DFT results

[r²SCAN] LiRaF3 (P63/mmc): theoretical bandgap energy = 8.10 eV
[r²SCAN+rVV10] Li3NdBi2 (P-3m1) (remark: 4f moments left out): total magnetic moment per atom = 0.00 μ_B/atom
[r²SCAN] tetragonal LaAsO4 (lanthanum orthoarsenate) (I4_1/a): total magnetic moment per atom = 0.00 μ_B/atom
[HSE] tetragonal BaHfN2 (P4/nmm): formation enthalpy = -1.40 eV per atom
[r²SCAN+rVV10] tetragonal KUO3F (I4mm): ρ = 4.80 g/cc, E_hull (compound itself excluded from the hull) = 129 meV per atom, cohesive energy = 5.82 eV per atom
[r²SCAN] tetragonal KPt2Be2 (I4/mmm): ρ = 8.16 g/cc, E_hull (compound itself excluded from the hull) = 361 meV per atom, cohesive energy = 4.21 eV per atom, electronic DOS g(E_F) = 0.36 per eV per atom
[r²SCAN] tetragonal Li4Cu2AlSn (P-4m2): total magnetic moment per atom = 0.00 μ_B/atom
[PBEsol, quasi-harmonic to first order] cubic LuYCo4 (F-43m): α_L (directional mean, 300 K, PBEsol) = 11.6 ×10⁻⁶ K⁻¹, linear thermal expansivity α averaged from 300 K to 1000 K using the PBEsol functional = 11.8 ×10⁻⁶ K⁻¹, Grüneisen γ (PBEsol, 300 K) = 1.59, PBEsol thermal pressure coefficient at 300 K = 4.51 MPa/K